compound & space group & case & functional & remark & result \\
\hline
reaction Ru(C6H6)(chd)(g) + Al(CH3)3(g) → RuAl(s) + 37/18 C6H6(g) + 8/3 CH4(g) & - & chd: 1,3-cyclohexadiene & optB88-vdW//rev-vdW-DF2 & this method missed its lab check, putting depositions too far uphill & ΔE$_{elec}$ of reaction -3.95 eV; Gibbs free energy of reaction at 200 °C and 1 bar partial pressure of each gas -5.39 eV; Gibbs free energy of reaction at 300 °C and 1 bar partial pressure of each gas -5.68 eV; Gibbs free energy of reaction at 400 °C and 1 bar partial pressure of each gas -5.97 eV \\
hafnium zirconate & Pc & pair made of a nitrogen-on-oxygen substitution and an yttrium-on-zirconium substitution (NO–YZr), polar orthorhombic phase, Hf and Zr in alternate (001) planes, charge +3, at a 3-fold site of O, C1 symmetry, atom: the defect's N, with 2 O, 2 Hf and 1 Y as neighbours & DFT-r2SCAN & - & single-atom spring constant k$_{max}$ along the stiffest direction with all other atoms clamped 41.9 eV/Å²; self-force constant along the middle principal axis with the rest of the lattice frozen 32.9 eV/Å²; on-site force constant along the softest direction (all other atoms fixed) 9.83 eV/Å² \\
argutite (germanium(IV) oxide) & - & pair made of an arsenic-on-germanium substitution and a silicon-on-germanium substitution (AsGe–SiGe), charge 0, spin 1/2, about C2v symmetry, nucleus: O with 3 Ge at 1.88 to 1.90 Å, 4.34 Å from the atom with the most spin, mean of 2 alike & DFT-HSE06 & this charge is never the stable one & isotropic hyperfine parameter a for ¹⁷O -19.3 MHz; anisotropic part b of the ¹⁷O hyperfine interaction (A∥ = a$_{iso}$ + 2b) -1.30 MHz; ¹⁷O quadrupole coupling constant 8.02 MHz; quadrupole asymmetry parameter 0.08; spin density integrated over the atom's Voronoi cell 0.009 electrons; s-orbital spin population in the atom's PAW sphere 0.002 electrons \\
β-trisilicon tetranitride & P6$_3$/m & pair made of a boron-on-silicon substitution and antisite silicon on the nitrogen sublattice (BSi–SiN), on N bonded to 3 Si at 1.73 Å on average, magnetization 0 μB per cell at charge 0 and 1 μB per cell at charge -1 & DFT-r2SCAN & the same atoms are lower as another defect; one charge is never the lowest (negative U); such values missed their lab check & emission bandwidth at 0 K for hole capture by a center of charge -1 0.45 eV \\
monoclinic ZrO$_2$(001) surface bearing 7.5 bridging OH groups per nm² & - & etch step HF(g) → F (on 1 Zr) + H (on 1 O) (HF splitting its H-F bond, starting over Zr and O), 1.07 nm² slab model & r2SCAN+rVV10 & charges from the smooth valence density & q$_{Bader}$ summed over the atoms from the gas (adsorbed product state) -0.10 e \\
α-cristobalite SiO$_2$(101) surface with 4.9 single silanol groups per nm² & - & N atom (in Cl3H2NTa; bonded to 2 H and Ta) of the adsorbed product of the step O-TaCl4* + NH3 → O-TaCl3(NH2)* + HCl (earlier: TaCl5 binds at O-H and loses Cl as HCl), coverage = 0.61/nm2 & r2SCAN ΔSCF on r2SCAN+rVV10 geometries & not checked against measurements; the product may have lower forms & nitrogen 1s core-electron binding energy shift (ΔCEBE) from N bonded to 3 H in gaseous NH$_3$ -0.97 eV; N 1s BE shift, initial-state part (reference: N bonded to 3 H in gas-phase NH$_3$) 1.62 eV; final-state effect on the N 1s core-electron binding energy shift from N bonded to 3 H in gaseous NH$_3$ -2.59 eV \\
c-boron nitride & - & vanadium-on-boron substitution, total spin moment of 2 μB in the 0 charge state and 3 μB in the -1 charge state & DD-r2SCAN & such values missed their lab check & vertical optical emission energy, conduction band to defect, charge 0 before capture 0.27 eV; vertical optical ionization energy, electron to the conduction band, initial charge state -1 1.36 eV; vertical optical emission energy, defect to valence band, charge -1 before capture 5.32 eV; vertical absorption energy for exciting a valence band electron to the defect at charge 0 6.40 eV \\
elimination of the cyclopentadienyl ligand from surface-bound Al(CH$_3$CH(CH$_2$)CH$_3$)2(cyclopentadienyl), leaving Al(CH$_3$CH(CH$_2$)CH$_3$)2* and cyclopentadienyl* on the Al-terminated (100) face of NiAl & - & - & r2SCAN+rVV10//rev-vdW-DF2 & the same calculation in rev-vdW-DF2 missed its lab check; the barrier may be far too high, as the path may not begin at the reactant's lowest pose; the path may not begin at the reactant's pose & transition-state level on the energy profile, with the gas-phase reactant as zero -1.68 eV \\
transition state for gas-phase ligand exchange between VCl4 and SiH2Cl2 to give VHCl3 and SiHCl3 & - & on the S = 1/2 spin surface & ωB97X-D3(BJ) & - & interatomic distance R(V-Cl) of the cleaving bond 2.33 Å; Mayer bond order (MBO) of the V–Cl bond being broken 0.70; interatomic distance R(Si-H) of the cleaving bond 1.59 Å; Mayer bond order (MBO) of the Si–H bond being broken 0.48; V···H separation in the nascent bond 1.73 Å; forming-bond V-H Mayer BO 0.45 \\
(001)-oriented polar orthorhombic ZrO$_2$ (space group Pca2_1) between short-circuited titanium-terminated TiN(111) electrodes & - & 8 cation planes thick, rock-salt TiN strained to fit the film, abrupt single-domain model, polarization counted from cubic fluorite, with 1/2 O removed and 1/2 N added for each outermost cation at its top interface, at the top electrode & RPBE on r2SCAN+rVV10 geometries & the same calculation in r2SCAN+rVV10 missed its lab check; a band edge is near the Fermi level in r2SCAN+rVV10, so carriers may spill into the film; electrons in the film probably pin an interface's barrier; includes any change in the interface's bonding & ferroelectric modulation of the electron barrier height (polarisation away from minus towards the electrode) 0.69 eV \\
ligand-exchange channel of the gas-phase RhCl3 + SiH3N(CH3)2 reaction leading to Rh(N(CH3)2)Cl2 + SiH3Cl & - & - & transition-state theory with Eckart tunneling on ωB97M-V//ωB97X-D3(BJ) & not checked against measurements; in ωB97M-V at 300 °C it's limited by collisions, so only an upper bound; a ground state's spin is unsure; part of the path wasn't followed, so the barrier may be higher; needs a change of spin, so may be far slower; overstated, as the saddle lies below the reactants & log₁₀ reaction probability per collision (100 °C, singlet surface, high-pressure limit) 0.0; log₁₀ reaction probability per collision (200 °C, singlet surface, high-pressure limit) 0.0; log₁₀ reaction probability per collision (300 °C, singlet surface, high-pressure limit) 0.0; log₁₀ reaction probability per collision (400 °C, singlet surface, high-pressure limit) 0.0 \\
reaction Hf(cyclo[CCHCHCHCH])(CH3)2(Cp)* → Hf(CH3)2(Cp)* + cyclo[CCHCHCHCH]* on Si-terminated HfSi(210) (axes b < c < a) & - & - & harmonic transition-state theory on r2SCAN+rVV10//rev-vdW-DF2 & the same calculation in rev-vdW-DF2 missed its lab check on barriers; an adsorbate's ring lies on the surface, and has nearly left its metal & decadic logarithm of the forward rate coefficient in s⁻¹ at 200 °C 2.8; decadic logarithm of the forward rate coefficient in s⁻¹ at 300 °C 4.7; decadic logarithm of the forward rate coefficient in s⁻¹ at 400 °C 6.0 \\